First-principles data

| Crystal | Space group | System | Method | Remark | Result |
|---|---|---|---|---|---|
| Hf2Ir3CuSi4 | P-4m2 | - | r²SCAN | - | volume 15.3 Å³ per atom |
| Mg3Pd4Sn2 | P-3m1 | - | HSE | - | mean density of states in a window of roughly ±0.2 eV centred on E_F 0.245 states/eV per atom |
| Ir5Au | Cmmm | - | SevenNet-l3i5 (machine-learned potential) | - | minimum optical phonon frequency ω_min at the Γ point (imaginary modes negative) 30.37 cm⁻¹ |
| Zr5NbSi4 | P4/m | - | mBEEF | - | mean density of states in a window of roughly ±0.2 eV centred on E_F 0.610 states/eV per atom |
| CsCuF6 | R-3 | - | HSE | doubtful: the cell may not be fully relaxed | calculated band gap E_g 2.90 eV |
| Ni5Cu2Sn | I4/mmm | - | SevenNet-0 (machine-learned potential) | without LO-TO splitting | top zone-centre optical mode 255 cm⁻¹ |
| MoSi3C4 | Pmm2 | Pm atomic arrangement | MACE-MPA-0 (machine-learned potential) | - | volume 11.1 Å³ per atom |
| Hg3Zn4S3Te4 | R3m | - | Stillinger-Weber (force field) | - | volume 26.4 Å³ per atom |
| Ba2HgAs2 | Cmc21 | (001) in-plane biaxial strain of -2.4% | HSE | - | cell length a 4.495 Å; unit-cell parameter b 17.08 Å; length of lattice vector c 8.316 Å; density ρ 6.504 g/cm^3; ⟨d_NN⟩ 2.939 Å; shortest center-to-vertex distance in the Ba coordination polyhedron 3.196 Å |
| CuCoSnTe4 | Imma | - | GGA-PBEsol | - | minimum optical phonon frequency ω_min at the Γ point (imaginary modes negative) 27.47 cm⁻¹ |
| Rb2KAu3Bi2 | R-3m | [0001], [11-20] shear strain component = +4.5% | WC | - | directional harmonic mean hole mass ⟨1/m_h*⟩⁻¹ 0.353 m₀ |
| Ba2Cu2HfS5 | C2/m | - | r²SCAN | - | cell length a 13.67 Å; unit-cell parameter b 3.940 Å; length of lattice vector c 9.187 Å; density ρ 5.533 g/cm^3; ⟨d_NN⟩ 2.483 Å; β (conventional cell) 116.1 degrees |